Calculated properties

Within hybrid DFT (HSE06), an N vacancy near the interface of SiO2 on GaN(1-100) (0.5 Å into the GaN from interface 1, at a site bonded to 3 Ga + 1 Si) (remark: one site in one model; the defect moves or rebonds away from this site; includes a wider rearrangement of the stack; this method missed its lab check) is found to have an E(+3/+1) − EV, with EV of GaN of 1.71 eV, a trap level (+3/+1) below EC of GaN of 1.50 eV, a (+3/+1) charge transition level above the VBM of amorphous SiO2 of 2.60 eV and a (+3/+1) charge transition level below the CBM of amorphous SiO2 of 4.87 eV.